| formula | case | functional | net spin on all the In atoms [electrons] | net spin on all the N atoms [electrons] | net spin on all the O atoms [electrons] |
|---|---|---|---|---|---|
| bixbyite indium(III) oxide | N_{O}–N_{O} center, +1 charge state, S = 1/2, symmetry close to C2 | PBEsol on HSE06 geometries | 0.06 | 0.81 | 0.13 |